{"formula": "decomposition of adsorbed SiH3Cl to adsorbed SiH3 and adsorbed Cl on silicon-terminated tetragonal WSi2(112) with 14.5 extra silicon atoms preadsorbed per square nanometer", "case": "cell cross-section 1.24 nm^2", "xc": "rev-vdW-DF2", "remark": "this method missed its lab check on clean surfaces' barriers; the search may have missed a lower arrangement of the layer", "E_a,app (from the gas-phase reactant) [eV]": -0.01, "ΔΔE_TS (covered − clean, each vs. gas phase) [eV]": 0.05}
{"formula": "amorphous In-Ga-O with In:Ga = 3:1", "case": "O atom (bonded to 4 In; 3.34 Å from the defect) at interstitial H (charge +1; as a hydroxyl; nearest metals In at 2.5 Å, In at 2.7 Å, In at 2.9 Å, In at 3.2 Å and In at 3.3 Å)", "xc": "r2SCAN", "remark": "such values missed their lab check; a learned potential made the glass", "nuclear quadrupole coupling constant C_Q of ¹⁷O [MHz]": 3.29, "quadrupolar asymmetry": 0.38}
{"formula": "gas-phase ligand-exchange reaction MoO2Cl2 + BBr3 → MoO2BrCl + BBr2Cl", "xc": "PBE0-D3(BJ)//ωB97X-D3(BJ)", "remark": "not checked against measurements", "TS enthalpy at 298 K relative to separated reactants (singlet pathway, step 1 of 2) [kJ mol⁻¹]": 27.9}
{"formula": "zinc-blende InP", "sg": "#216", "case": "complex of N incorporated on the P sublattice and Be incorporated on the In sublattice (N_{P}–Be_{In}), charge +2, Cs symmetry, local vibrational mode: the 3rd highest of 9 found about its light atoms, an asymmetric P-Be-P stretch", "xc": "PBEsol at r²SCAN's lattice", "harmonic frequency calculated in the 64-atom host supercell with one k-point [cm^-1]": 581}